First-principles data

We ran r2SCAN meta-GGA on Mg₁₄SiSb (P-6m2) and found that its calculated band gap with spin-orbit coupling is 0.00 eV.
We ran r2SCAN meta-GGA on Th2Al7 (Pbam) and found that its calculated band gap with spin-orbit coupling is 0.00 eV.